Substitutional Ga on the Cd site (next to 4 Te) in Cd2Zn3S2Te3 in No. 8 (1/6 substitution) was studied in r2SCAN, where its lattice constant a equals 7.326 Å, its lattice constant b equals 4.230 Å, its lattice constant c equals 17.69 Å, its mean distance from the doped site to its 4 nearest neighbours equals 2.703 Å and its change in volume per atom equals -0.404 %. Within HSE06, the neutral Pd vacancy (4-fold site) in La2Pd3TiGe4 in No. 115 (simulation box of 30 atoms) is found to have a density of states within about 0.4 eV of the Fermi level of 0.376 states/eV per atom. Within HSE06, Fe2Pt3Ni in No. 123 (remark: doubtful: it includes the strain energy of another functional's geometry) is found to have a formation energy of -0.4 eV/atom. Within r2SCAN+D4, CuZn2GaSe4 in No. 160 is found to have a density of states within about 0.4 eV of the Fermi level of 0.198 states/eV per atom. Within N12, YAgS2 in No. 10 is found to have a hole mass (harmonic mean over directions) of 0.441 m_e. Within HSEsol+SOC, the (110) surface of TiTaMoRh in No. 216 (t_film = 8.8 Å) is found to have a calculated band gap of 0.0 eV. VS2N3Br2 in No. 2 was studied in r2SCAN+D3(BJ), where its lattice constant a equals 5.928 Å, its lattice constant b equals 7.419 Å and its lattice constant c equals 7.989 Å. Ta9Pd25Si2 in No. 71 (pair in the middle configuration) was studied in HSE06 (remark: doubtful: it includes the strain energy of another functional's geometry), where its interaction energy of the pair (negative for attraction) equals 0.203 eV. Fe substituting for V (next to 3 Ge and 7 Si) in V2Mo2Ge3Si5 in Amm2 (1 in 6) was studied in r2SCAN, where its lattice constant a equals 9.079 Å, its lattice constant b equals 4.543 Å, its lattice constant c equals 7.883 Å, its mean distance from the doped site to its 10 nearest neighbours equals 2.619 Å and its change in volume per atom equals -0.757 %. The (11-20) surface of Zr2Nb2CN3 in No. 160 (t_film = 6.4 Å) was studied in HSE06, where its calculated band gap equals 0.0 eV. Neutral H at an interstitial site in PdAu12Ag3 in No. 123 (simulation box of 32 atoms) was studied in r2SCAN, where its density of states within about 0.4 eV of the Fermi level equals 0.290 states/eV per atom. La3ZnO in No. 74 was studied in r2SCAN, where its lattice constant a equals 7.207 Å, its lattice constant b equals 10.07 Å and its lattice constant c equals 6.952 Å. Substitutional Mn on the Sn site in Sr2SnO4 in No. 138 (1/4 substitution) was studied in PBEsol+U, where its net spin moment of the cell equals 3.002 μB and its largest spin moment on one atom equals 3.026 μB. Within PBEsol, a two-dimensional crystal of Ga4TeSeS2 is found to have a calculated widest gap near the Fermi level of 1.449 eV and a calculated gap between filled and empty levels of 1.449 eV. Substitutional Si on the Ge site in Cu2HgGeSe3Te in No. 8 (1/4 substitution) was studied in HSE06, where its density of states within about 0.4 eV of the Fermi level equals 0.021 states/eV per atom. Within LDA, MoCr3Rh4 in No. 139 (remark: not the ground state) is found to have a density of states within about 0.2 eV of the Fermi level of 0.838 states/eV per atom, a spin polarisation near the Fermi level of 5.57 % and a largest spin moment on one atom of 0.539 μB. Within PBEsol, the (11-20) surface of HfZrNb2N4 in No. 156 (t_film = 4.6 Å) is found to have a work function of 3.8 eV. FrAsSe3 in No. 4 was studied in rMS-RPBEl (remark: doubtful: it includes the strain energy of another functional's geometry), where its formation energy equals -0.5 eV/atom. Within PBEsol, the (100) surface of Ti5Si in No. 65 (t_film = 9.8 Å) is found to have a surface energy of 1.9 J/m2. HfZr2Rh2NiAl3 in No. 38 was studied in r2SCAN+rVV10, where its formation energy equals -0.8 eV/atom. Within HSE06, AgAl7 in No. 166 is found to have a density of states within about 0.4 eV of the Fermi level of 0.310 states/eV per atom. NbV5 in No. 164 was studied in PBEsol, where its elastic constant C33 equals 227.1 GPa, its elastic constant C44 equals 57.57 GPa, its Poisson's ratio (Hill average) equals 0.401, its longitudinal speed of sound in a polycrystal equals 5.928 km/s, its transverse speed of sound in a polycrystal equals 2.416 km/s and its elastic Debye temperature equals 339.9 K. The (11-20) surface of V2AlN in No. 194 (t_film = 4.3 Å) was studied in r2SCAN+D3(BJ), where its work function equals 3.9 eV. Within rev-vdW-DF2, Hf2TiSnS4Se4 in No. 12 is found to have a density of states within about 0.4 eV of the Fermi level of 0.218 states/eV per atom and an energy of mixing from HfTiS2Se2 and HfSnS2Se2 in the P2/m structure of 21.62 meV/atom.